Computed values

[r2SCAN+rVV10] F-covered W(110) at a coverage of 10.6 F atoms/nm², starting from the clean surface, 0.85 nm² supercell (remark: from a provisional projection): mean ICOHP per F–W bond, added F with 2 W neighbours = -3.02 eV, average F–W ICOBI of added F atoms coordinated to 2 W = 0.31